Computed values

r2SCAN meta-GGA predicts that lithium niobite (LiNbO2) (remark: without LO-TO splitting) has an ω_max(Γ) of 715 cm^-1.

r2SCAN meta-GGA gives Ti2SnO6 (C2/c) (remark: without LO-TO splitting) an ω_max(Γ) of 808 cm^-1.

r2SCAN meta-GGA predicts that KIO3 (P1) (remark: without LO-TO splitting) has an ω_max(Γ) of 803 cm^-1.

r2SCAN+rVV10 predicts that tetragonal KTlTe2 (potassium thallium telluride) (I4/mcm) (remark: without LO-TO splitting) has an ω_max(Γ) of 153 cm^-1.

r2SCAN meta-GGA gives CaPb2TeO6 (R-3) (remark: without LO-TO splitting) an ω_max(Γ) of 722 cm^-1.

r2SCAN+rVV10 gives KSn3SbTe5 (R3m) (remark: without LO-TO splitting) an ω_max(Γ) of 156 cm^-1.

r2SCAN+rVV10 gives orthorhombic CsCu2I3 (cesium copper iodide) (Cmcm) (remark: without LO-TO splitting) an ω_max(Γ) of 157 cm^-1.

r2SCAN meta-GGA gives hexagonal Sm3AuSnS7 (samarium gold tin sulfide) (P63) (remark: without LO-TO splitting) an ω_max(Γ) of 393 cm^-1.